First-principles data

According to DFT-HSE06, the (100) surface of SiSn in C2 (3.8 Å film, hydrogen-capped) has a calculated direct gap E_g,dir of 4.142 eV.
At the DFT-HSE06 level, the (010) surface of Pb5Se3Te2 in Immm (12.5 Å film) shows a calculated direct gap E_g,dir of 1.333 eV.
At the HSE12s+SOC level, Hf2ZrS4Te2 in C2/m shows a calculated direct gap E_g,dir of 0.657 eV.
At the HISS level, the (110) facet of PbSn2S2Se in Cmc2_1 (11.3 Å thick film) (remark: doubtful: the cell's symmetry or starting geometry may have kept it from a lower structure) shows a calculated direct gap E_g,dir of 2.197 eV.